crystal & space group & case & functional & isomer shift against CaSnO3 or SnO2 (Sn) [mm/s] & quadrupole splitting (Sn) [mm/s] & field gradient Vzz (Sn) [×10²¹ V/m²] & field gradient's asymmetry (Sn) \\
\hline
Cs$_2$SnO$_{12}$H$_6$ & P$\bar{3}$, #147 & 119Sn Mössbauer spectrum & r2SCAN+rVV10 & 0.52 & 0.06 & -0.68 & 0.00 \\
Nb$_{14}$InSn & Cmmm, #65 & 119Sn Mössbauer spectrum & r2SCAN & 1.49 & 0.34 & -3.98 & 0.32 \\